Simulation summary

According to TPSS, a N dopant on a C site (next to 1 Si and 3 Ti) in hexagonal TiSi₂C₃ (P6₃mc, No. 186) (16.7% N-doped) (remark: doubtful) has a total magnetization of the cell of 0.500 Bohr magnetons and a maximum local spin moment of 0.211 Bohr magnetons.
At the LAK level, a neutral Al-site vacancy in alpha-aluminum(III) oxide (40-site supercell) shows a calculated widest gap in the density of states around EF of 6.678 eV and a calculated E_gap (HOMO-LUMO) of 0.000 eV. Experiment gives undoped Al2O3 (sapphire, R-3c) a band gap of 9.0 eV (300 K).
According to AM05, rhombohedral Y₂Zn₁₇ (R3̄m, No. 166) has a calculated bandgap energy of 0.00 eV.
At the PBE+D3(BJ) level, a two-dimensional crystal of monoclinic TaWS₄ (C2/m, No. 12) (1L) shows a vacuum work function of 5.84 eV.
At the LDA level, hexagonal LaCu₂Ni₃ (P6/mmm, No. 191) shows a V/N of 13.8 Å³ per atom.
At the optB88-vdW level, trigonal TiSi₃O₈ (P3m1, No. 156) shows a calculated bandgap energy of 4.23 eV.
At the HSE06@PBE level, a two-dimensional crystal of monoclinic Mo₂S₃Se (Pm, No. 6) (1L) shows an electron affinity of 3.62 eV.
At the HSE06 level, Hg substituting for Ag in AgAlTe2 (I-42d) (12.5% Hg) (remark: doubtful) shows a calculated widest gap in the density of states around EF of 0.979 eV and a total magnetization of the cell of 1 Bohr magnetons. When undoped AgAlTe2 (chalcopyrite, I-42d) is measured, the band gap is 2.27 eV (300 K).